Li2VNbO6 (R-3); HSEsol; computed band gap 2.43 eV
MgLa2O4 (I4/mmm), +2.25% shear deformation between [110] and [001]; GGA-PBEsol; energy relative to the unstrained cell 1.700 meV/atom; shear stress 1.813 GPa
W2MoSi6 (C222), +2.4% biaxial strain in the (001) plane; PET-MAD-S 1.6 (machine-learned potential); volume 13.7 Å³ per atom
ZnSe (R3m), +1% (0001) biaxial strain; PBE+D4; mean electron effective mass 0.10 electron masses [measured: unstrained ZnSe (F-43m): electron mass 0.16 m_e (zone-centre band edge, estimated for 0 K)]
PdCrAsO4 (C2/c); PBE+U; largest spin moment on one atom 3.720 μB
PtS2, isolated sheet; GFN1-xTB (tight binding) (remark: doubtful); hole mass (harmonic mean over directions) 1.486 m_e
tetragonal WO3 (P4/ncc); r²SCAN (remark: doubtful); hole mass (harmonic mean over directions) 1.764 m_e
Ca4Te3Se (Pm-3m); SevenNet-l3i5 (machine-learned potential); volume 31.2 Å³ per atom
NbCo2Cu (P3m1); PW91; net magnetic moment 0.76 μB per atom
Ti13Co8Al9 (R3m); GGA-PBE; lattice constant a 8.458 Å; lattice constant c 20.80 Å
zinc-blende SiGe (F-43m); GFN1-xTB (tight binding); computed smallest direct gap 1.858 eV
LiSbS2 (C2/c); GGA-PBEsol; formation energy -0.73 eV per atom
FePtPdNi (Pmmm); SevenNet-0 (machine-learned potential); bulk modulus 146 GPa
In2GaAs3 (I-4m2); GGA-PBE (remark: without LO-TO splitting); highest zone-center phonon frequency 235 cm⁻¹
Nb3P (I-42m); PET-OMat-S (machine-learned potential); bulk modulus 191 GPa
InGa2As2Sb (I-4m2); PET-OMat-S (machine-learned potential); bulk modulus 49 GPa